We ran PBEsol on ordered Cd0.25Zn0.75O in Amm2, no. 38 (remark: doubtful: the gap is so narrow that the bands may be inverted) and found that its electron band mass is 0.09 m_0.

When rhombohedral boron nitride is calculated with MS2, the electron band mass is 0.50 m_0.